Calculated properties

Q: What does r²SCAN give for tetragonal Zn8Ga4TaSb3N16 (P-4, No. 81) (remark: with spin-orbit coupling)?
A: The formation energy ΔE_cp relative to the most competing phases is 31 meV atom⁻¹.

Task: estimate the r²SCAN result for trigonal Mg3Nb6O11(02-21) (P-3m1, No. 164) (remark: may be polar).
Answer: surface energy per unit area 1.89 J/m2

Task: estimate the r²SCAN result for Sr2GeAs4 (I-42d).
Answer: B_0 40 GPa

Task: estimate the r²SCAN result for monoclinic CaSc4Al6O16 (C2/m, No. 12).
Answer: shear modulus 79 GPa and elastic modulus (E) 203 GPa

Task: estimate the r2SCAN+rVV10 result for rhombohedral Cd(OH)Cl (R3m, No. 160).
Answer: shear modulus 17 GPa and elastic modulus (E) 45 GPa

Q: What does r²SCAN give for monoclinic Ca2DyNbO6 (Pc, No. 7) (remark: 4f moments left out)?
A: The magnetic moment is 0.00 μB per atom.

Q: What does r²SCAN give for Cu2CdSiSe2S2 (C2)?
A: The magnetic moment is 0.00 μB per atom.

Task: estimate the r²SCAN result for a neutral Mg monovacancy (V_Mg) in cubic Mg4Ir7Si6 (Im-3m, No. 229).
Answer: vacancy-induced change in total magnetic moment 0.00 μ_B

Q: What does r2SCAN+rVV10 give for orthorhombic Ba2BiInS5 (Pnma, No. 62)?
A: The B_0 is 36 GPa.

Q: What does r²SCAN give for the (11-20) surface of LiNbO3-type ZnGeO3 (R3c)?
A: The surface energy per unit area is 1.31 J/m2.

Q: What does r2SCAN+rVV10 give for hexagonal RbBi2 (P63/mmc, No. 194)?
A: The B_0 is 33 GPa.

Task: estimate the HSE result for monoclinic Cu2ZnGeTeS3 (Cm, No. 8).
Answer: computed smallest direct gap 1.22 eV, computed energy gap including spin-orbit interaction 1.19 eV, volumetric mass density 4.87 g cm⁻³ and formation energy ΔE_cp relative to the most competing phases 45 meV atom⁻¹